DFT-PBEsol gives TaSi2C3 (space group P3m1) a unit cell dimension a of 3.157 Å, a c-axis length of 8.046 Å, a mass per unit volume of 6.530 g/cm^3, a mean nearest-neighbor separation of 1.931 Å, a minimum distance from Si to its nearest neighbors of 1.907 Å and a distance from Si to its farthest first-shell neighbor of 1.933 Å.

DFT-PBEsol predicts that VTiO3 (space group Pm-3m) (at 4 GPa) has a unit cell dimension a of 3.769 Å, a mass per unit volume of 4.553 g/cm^3, a mean nearest-neighbor separation of 2.041 Å and a mean bond length between the V site and its 12 nearest neighbours of 2.665 Å.